1. interstitial W in amorphous HfAl2O5, in the +5 charge state, mean over the most stable site of each cell: r2SCAN (remark: a learned potential made the glass) net Bader charge of W 2.73 e, M_tot 1 Bohr magnetons
2. adsorbate-free W(110), surface W atom (bonded to 10 W, and to Cl of the adsorbate; level with the adsorbate-free surface's top heavy atom; one of 7 alike) beside reacted NbCl5 (split into Cl2Nb (on W) and 3 × Cl (on W)), adsorbed at a surface density of 0.88 × 10¹⁴ per cm²: r2SCAN on r2SCAN+rVV10 geometries (remark: other products may be lower) Bader atomic charge q(W) in the electronic ground state 0.14 e, QTAIM charge of W in the presence of the core hole, including the hole's charge -0.43 e, initial-state ΔBE(W 4f7/2) range across like atoms (max − min) 0.15 eV
3. hafnium carbide (HfC) [Fm-3m], vacancy-mediated migration of W, substituting for Hf, as a complex with a vacant Hf site: r2SCAN tungsten Bader net charge in the minimum-energy state 1.58 e, magnetic moment of the tungsten atom in the minimum-energy configuration 0 Bohr magnetons, relaxation volume Ω_rel of the lowest-energy state -2.7 Å3, shortest W-C distance in the lowest-energy state 2.02 angstrom
4. Mo3Al [Pm-3n], vacancy-mediated migration of W, substituting for Mo, as a complex with a vacant Mo site: r2SCAN tungsten Bader net charge in the minimum-energy state -0.82 e, magnetic moment of the tungsten atom in the minimum-energy configuration 0 Bohr magnetons, relaxation volume Ω_rel of the lowest-energy state -3.8 Å3, shortest W-Mo distance in the lowest-energy state 2.48 angstrom, shortest W-Al distance in the lowest-energy state 2.76 angstrom
5. Ru2Al3 [I4/mmm], vacancy-mediated migration of W, substituting for Ru, as a complex with a vacant Ru site: r2SCAN tungsten Bader net charge in the minimum-energy state -1.66 e, magnetic moment of the tungsten atom in the minimum-energy configuration 0.24 Bohr magnetons, relaxation volume Ω_rel of the lowest-energy state 3.9 Å3, shortest W-Ru distance in the lowest-energy state 2.46 angstrom, shortest W-Al distance in the lowest-energy state 2.64 angstrom
6. c-indium oxide, C-W pair (C_O–W_In), charge +1, on the In site with 6 O at 2.13 to 2.23 Å, atom: W with 1 C at 1.82 Å and 5 O at 1.94 to 2.39 Å, part of the defect: r2SCAN ground-state q_Bader(W) 2.53 e
7. W_Ni in a-Ni50Zr50, site-averaged: r2SCAN (remark: a learned potential made the glass) net Bader charge of W -1.68 e, volume of the Bader basin of W 25.4 Å3, local moment on the W atom 0 Bohr magnetons, distance between W and the closest atom 2.50 angstrom